r2SCAN+rVV10 run on Tl2CdBr2F2 in I4/mmm, no. 139 finished: mean Bader charge (Tl) = 0.75 e, mean Bader charge (Cd) = 1.34 e, mean Bader charge (Br) = -0.61 e, mean Bader charge (F) = -0.80 e
DFT (r2SCAN) run on RuPS in P21 finished: mean Bader charge (Ru) = 0.43 e, mean Bader charge (P) = 0.12 e, mean Bader charge (S) = -0.55 e
DFT (r2SCAN) run on Sc6Os7Al16 in Fm-3m, no. 225 finished: mean Bader charge (Sc) = 1.48 e, mean Bader charge (Os) = -5.20 e, mean Bader charge (Al) = 1.72 e
DFT (r2SCAN) run on Ti5Ni3 in I4/mcm finished: mean Bader charge (Ti) = 1.07 e, mean Bader charge (Ni) = -1.79 e
r2SCAN+U run on MnFe(PO4)2 in Pmn2_1, no. 31 finished: mean Bader charge (Mn) = 1.94 e, mean Bader charge (Fe) = 2.03 e, mean Bader charge (P) = 3.88 e, mean Bader charge (O) = -1.47 e
DFT (r2SCAN) run on Sc2VRu5B2 in P4/mbm, no. 127 finished: mean Bader charge (Sc) = 1.58 e, mean Bader charge (V) = 1.06 e, mean Bader charge (Ru) = -0.71 e, mean Bader charge (B) = -0.34 e
r2SCAN+U+rVV10 run on C4H6Mn2O6 in P2_1/c, no. 14 finished: mean Bader charge (Mn) = 1.59 e, mean Bader charge (H) = 0.21 e, mean Bader charge (C) = 0.86 e, mean Bader charge (O) = -1.32 e
r2SCAN+rVV10 run on YbSnI4 in P2/m, no. 10 finished: mean Bader charge (Yb) = 1.49 e, mean Bader charge (Sn) = 0.95 e, mean Bader charge (I) = -0.61 e
DFT (r2SCAN) run on Zr3C in R-3m, no. 166 finished: mean Bader charge (Zr) = 0.71 e, mean Bader charge (C) = -2.14 e
DFT (r2SCAN) run on Ca3YAg4 in P4/mmm finished: mean Bader charge (Ca) = 1.34 e, mean Bader charge (Y) = 1.60 e, mean Bader charge (Ag) = -1.40 e
r2SCAN+U run on Ba3Fe2PtO9 in P-3m1, no. 164 finished: mean Bader charge (Ba) = 1.60 e, mean Bader charge (Fe) = 1.89 e, mean Bader charge (Pt) = 1.88 e, mean Bader charge (O) = -1.16 e
r2SCAN+U+rVV10 run on Sr2CaBi2Cu2O8 in Ccc2, no. 37 finished: mean Bader charge (Sr) = 1.60 e, mean Bader charge (Ca) = 1.57 e, mean Bader charge (Bi) = 1.69 e, mean Bader charge (Cu) = 1.06 e, mean Bader charge (O) = -1.28 e